Task: estimate the PBEsol ΔSCF on r2SCAN+rVV10 geometries result for a Si atom (in C3H9Si; bonded to 3 C, and to O of the surface) of the adsorbed product of the step O-H* + SiMe3(NMe2) → O-SiMe3* + HNMe2 on dried amorphous SiO2, with strained, exposed Si and 1.4 free OH per nm² (coverage 0.69 per nm²) (remark: not checked against measurements; one small patch, and a learned potential made the glass; the surface is metastable, as it has a lower form; the product may have lower forms).
Answer: Si 2p3/2 binding energy minus that of Si coordinated by one N and 3 C in gas-phase N-(trimethylsilyl)dimethylamine 0.41 eV

Task: estimate the rev-vdW-DF2 result for the reaction CH3C(CH2)CH2* → CH3C(CH)CH2* + H* on N-terminated ε-TaN(10-11).
Answer: breaking C-H bond distance at the TS 1.57 Å, transition-state imaginary-mode wavenumber with immobile slab atoms, sign dropped 1123 cm-1, net Bader charge on the adsorbate in the activated complex -0.98 e and E_ZPE(TS) − E_ZPE(IS) -0.13 eV

Task: estimate the B2GP-PLYP-D3(BJ)//ωB97X-D3(BJ) result for ion-pair production in the gas phase (e + CrOBr3 → CrBr3⁺ + O⁻ + e) (remark: not checked against measurements; spin-contaminated; a ground state's spin is unsure).
Answer: thermodynamic energy threshold E_thr at 0 K 12.77 eV

Q: What does GGA-PBEsol give for CaAuGa (Pnma) (r2SCAN structure, axes b < a < c)?
A: The mean Fermi velocity vF is 5.87 ×10⁵ m/s.

Q: What does LAK on r2SCAN geometries give for an O atom (bonded to 1 In and 2 Ga; 2.90 Å from the defect) at an O vacancy (charge 0; the missing O was bonded to 1 In, 2 Ga and 1 Zn; nearest metals Ga at 1.6 Å, In at 2.1 Å, Ga at 2.2 Å, Zn at 2.5 Å and Ga at 2.9 Å) in low-density amorphous structure of InGaZnO4 at 4.75 grams per cubic centimetre (remark: such values missed their lab check; a learned potential made the glass)?
A: The ¹⁷O quadrupolar coupling constant C_Q is 5.31 MHz.

Q: What does harmonic transition-state theory on RPBE//rev-vdW-DF2 give for the reaction Al(CH3CH(CH2)CH3)2(Me-amd)* → Al(CH3CH(CH2)CH3)2* + Me-amd* on Al-terminated RuAl(100) (Me-amd: N,N'-dimethylacetamidinate) (remark: no saddle was found on the path)?
A: The 300 °C reverse rate constant per site at unit coverages, log10(k/s⁻¹) is 6.8 and the log10 of the reactive sticking coefficient at 300 °C is -11.1.

Task: estimate the r2SCAN+rVV10 result for a substrate-free Hf0.5Zr0.5O2 film 5 cation layers thick, cut parallel to the (-111) plane of the monoclinic P21/c crystal (Hf and Zr occupying alternate planes, O adatoms in a peroxide configuration, 1 per side per 44 Å² surface cell) (remark: not checked against measurements).
Answer: mean M–(μ_2-O) bond distance on the face with the higher vacuum energy level 1.98 Å, mean atoms-in-molecules (AIM) charge per O atom bonded to 2 cations at the face whose vacuum level lies higher -1.20 e, mean M–(μ_3-O) bond distance on the face with the higher vacuum energy level 2.10 Å, mean atoms-in-molecules (AIM) charge per O atom bonded to 3 cations at the face whose vacuum level lies higher -1.31 e, mean M–(μ_4-O) bond distance on the face with the higher vacuum energy level 2.21 Å and mean atoms-in-molecules (AIM) charge per O atom bonded to 4 cations at the face whose vacuum level lies higher -1.36 e

Task: estimate the r2SCAN+rVV10 result for the band of the antisymmetric Si-C stretch of CH3 bonded to Si (mixed with the rock of CH3 bonded to Si; 2 modes per cell) at the reacting site after the step C-H* + SiMe3(NMe2) → C-SiMe3* + HNMe2 on (111)-oriented diamond with hydrogen termination (one H per topmost C) (simulation cell of 0.9 nm²) (remark: the product may have lower forms).
Answer: intensity-weighted mean harmonic frequency 661 cm-1 and harmonic wavenumber with deuterium substituted for hydrogen 553 cm-1

Task: estimate the ωB97M-V//r2SCAN+rVV10 result for ZnMe2 adsorbed on β-Si3N4(0001) with 6.0 NH2 and 6.0 NH per nm² (undissociated, 0.67 molecules/nm²) (remark: not checked against measurements).
Answer: binding energy to the surface (negative if bound) -0.61 eV

Q: What does r2SCAN-D4//ωB97X-D3(BJ) give for the gas-phase dissociative ionization e⁻ + THF → C4H7O⁺ (SMILES [CH]1CCCO1) + H + 2 e⁻ (parent molecule: tetrahydrofuran)?
A: The thermodynamic energy threshold E_thr at 0 K is 10.02 eV.

Q: What does rev-vdW-DF2//r2SCAN+rVV10 give for the reaction SiH2Cl2(g) → SiH2Cl* + Cl* (dissociative adsorption; the two halves go to the two atoms of one dimer) at whichever two nearby dimer atoms give the lowest path (bare Si and bare Si) on clean Si-terminated Ge(001)-(2×1) (surface supercell of 2.56 nm²) (remark: r2SCAN+rVV10 missed its lab check on barriers)?
A: The activation barrier relative to the adsorbed state is 0.07 eV, the transition state energy with respect to the isolated reactants is -0.28 eV, the reverse barrier is 1.78 eV and the effective energy barrier (largest climb from any state to any later state on the path) is 0.07 eV.

Q: What does PBE0-D3(BJ) on r2SCAN+rVV10 geometries give for the reaction Si-H + H2O → Si-OH + H2 of one molecule with one Si-H bond in non-crystalline SiCN hydrogenated to 21 at.% H (cell formula Si46N32C26H28) (one typical bond, r(Si–H) = 1.48 Å, CN(attacked Si) = 1 H + 1 N + 2 C, CN(leaving H) = 1 Si) (remark: the glass is a bond-switching model; this glass's gap and easiest reactions may be those of defects)?
A: The calculated band gap at Γ of the host cell before the molecule is added is 4.65 eV, the calculated reactant-state energy gap of the cell at the Gamma point (molecule alongside) is 4.65 eV, the calculated electronic gap of the cell at k = 0 in the transition state (TS) is 4.66 eV and the calculated Eg(Γ) of the product cell is 4.64 eV.

Task: estimate the B2GP-PLYP-D3(BJ)//ωB97X-D3(BJ) result for the gas-phase dissociative ionization e⁻ + SiH2Cl → SiHCl + H⁺ + 2 e⁻ (remark: not checked against measurements).
Answer: thermodynamic energy threshold E_thr at 0 K 16.09 eV

Task: estimate the r2SCAN + a Boltzmann-Landauer line model result for a polycrystalline bcc Mo interconnect line with no liner (depth-to-width ratio 2, at 295 K, specularity p = 0, grain length equal to conductor width) (remark: not checked against measurements; some of the line model's inputs missed their lab checks; the grain boundaries' resistance may not be converged).
Answer: R_line per unit length at trench CD = 8 nm 1770 Ω/μm, R_line per unit length at trench CD = 10 nm 961 Ω/μm, R_line per unit length at trench CD = 15 nm 323 Ω/μm, R_line per unit length at trench CD = 20 nm 153 Ω/μm and R_line per unit length at trench CD = 50 nm 16.0 Ω/μm

Task: estimate the r²SCAN result for interstitial fluorine at a coherent (111) twin boundary in Ru (#225).
Answer: Bader charge of F at the lowest-energy site in the fault -0.70 e, d_min(F–X) at the minimum-energy site in the fault, X = any neighbouring atom 1.973 Å, QTAIM charge of F at a site remote from the fault -0.70 e, nearest-neighbor distance of F far from the fault 1.983 Å and relaxation volume far from the fault 13.4 Å³

Task: estimate the RPBE ΔSCF on r2SCAN+rVV10 geometries result for a C atom (bonded to 3 H and C; one of 3 alike) of gaseous triethoxoantimony (Sb(OEt)3) (isolated gas-phase molecule) (remark: its lab check passed, but lacked some of these elements).
Answer: C 1s CEBE (vs. vacuum, calibrated to one measured line) 290.38 eV and C 1s core-level shift with respect to C bound to 4 H atoms in gaseous CH4 -0.46 eV